1. Bi$_{2}$Mg$_{2}$Ca in P-3m1, No. 164, (11-20) surface plane, thickness t = 7.1 Å: DFT-PBEsol average nearest-neighbor distance ⟨d$_{NN}$⟩ 2.945 angstrom, separation of the film's two opposite outermost atomic planes 5.170 angstrom, shortest interatomic distance 2.869 angstrom
2. NaKH2 in P4/mmm: DFT-PBEsol G$_{H}$ 14.17 GPa, Young's modulus (Voigt–Reuss–Hill average) 33.92 GPa, C$_{11}$ 36.35 GPa, C$_{12}$ 10.58 GPa, C$_{13}$ 8.69 GPa, C$_{33}$ 39.39 GPa
3. CuO in P4$_{2}$/mmc, No. 131, (101) surface plane, thickness t = 10.1 Å: DFT-PBEsol average nearest-neighbor distance ⟨d$_{NN}$⟩ 1.884 angstrom, separation of the film's two opposite outermost atomic planes 8.659 angstrom, shortest interatomic distance 1.833 angstrom
4. half-Heusler PtTiGe, (110) surface plane, thickness t = 8.4 Å: optB88-vdW (remark: doubtful: it includes the strain energy of another functional's geometry) surface formation energy 2.1 J/m2
5. Ga$_{2}$Na$_{2}$Se$_{3}$ in C2/m, No. 12, S$_\text{Se}$ center (site 1 of 2), substituted fraction x = 1/12: HSE06@PBE calculated widest gap in the density of states around E$_{F}$ 1.885 eV, calculated energy separation between the highest filled and lowest empty states 1.885 eV
6. Ti4Si3Ge in P2/m, neutral Ti-on-Si antisite (site 2 of 3), 32-atom cell, from the pure elements: DFT (r2SCAN) (remark: doubtful: it includes the strain energy of another functional's geometry) defect formation enthalpy ΔH$_{f}$ 0.7 eV
7. Mg2HgS2Se in P3m1, Sb substituting for Se, 1 in 4: RPBE (remark: doubtful: it includes the strain energy of another functional's geometry) ΔE$_{sub}$ 1.7 eV
8. HgZnTe2 in R3m, (11-20) surface, 8.8 Å film: DFT (LDA) surface formation energy 0.3 J/m2
9. AlCuNi in Imm2, No. 44: PET-OMat-S (machine-learned potential) formation enthalpy -0.3 eV/atom
10. ZrTiPTe$_{2}$, 2D slab: DFT-PBEsol DOS within ~0.4 eV of E$_{F}$ 0.451 states/eV per atom
11. Cu, (110) surface plane, thickness t = 8.9 Å: PBEsol+D3(BJ) work function Φ 4.5 eV [experiment: work function = 4.7 eV (fcc, (110) face)]
12. BPS$_{4}$ in I-4, No. 82, (100) surface plane, thickness t = 10.6 Å: DFT (LDA) (remark: doubtful: it includes the strain energy of another functional's geometry) surface formation energy 0.8 J/m2
13. WSSe in P-3m1, No. 164, 2D slab, thickness 1 layer: PET-OMAD-S+D3(BJ) (machine-learned potential) energy of cleavage 0.9 J/m2
14. AlGaCo$_{2}$ in P4/mmm, No. 123, (110) surface plane, thickness t = 8.1 Å: DFT (LDA) (remark: doubtful: it includes the strain energy of another functional's geometry) surface formation energy 2.4 J/m2
15. NiCu2 in I4/mmm, (001) surface, 10.6 Å film: DFT-PBEsol average nearest-neighbor distance ⟨d$_{NN}$⟩ 2.463 angstrom, separation of the film's two opposite outermost atomic planes 8.716 angstrom, shortest interatomic distance 2.451 angstrom
16. AlGa$_{2}$Sb$_{3}$ in P3m1, No. 156, (11-20) surface plane, thickness t = 6.5 Å: DFT (LDA) surface formation energy 0.7 J/m2
17. ZnCl2 in R-3m, sheet, 1 layer: DFT (LDA) calculated minimum vertical band gap 4.325 eV
18. AlGaNP in Cm, No. 8, (010) surface plane, thickness t = 8.7 Å: PBE+D3 electron affinity (EA) 3.9 eV
19. GaAlB$_{2}$N$_{2}$As$_{2}$ in Pmm2, No. 25: PBE+D3(BJ) calculated band gap 0.0 eV
20. WMoNa$_{4}$O$_{8}$ in F-43m, No. 216: DFT-PBEsol static dielectric constant κ 6
21. Ga$_{2}$SeS in P3m1, No. 156: PBE+D3(BJ) calculated band gap 1.1 eV
22. fcc Co, neutral Va$_\text{Co}$ center, simulation box of 27 atoms: DFT-PBEsol DOS within ~0.4 eV of E$_{F}$ 1.178 states/eV per atom, electron spin polarization in an energy window around E$_{F}$ -51.51 %, net spin magnetic moment per cell 41.26 μ_B, largest local magnetic moment (spin contribution) 1.657 μ_B
23. Hg$_{2}$Ca$_{3}$ in P4/mbm, No. 127, (100) surface plane, thickness t = 16.7 Å: DFT-PBEsol average nearest-neighbor distance ⟨d$_{NN}$⟩ 3.142 angstrom, separation of the film's two opposite outermost atomic planes 14.99 angstrom, shortest interatomic distance 3.054 angstrom
24. Al$_{2}$CrMnO$_{4}$Cl$_{4}$ in Fmm2, No. 42: r2SCAN+rVV10 V/N 15 A^3/atom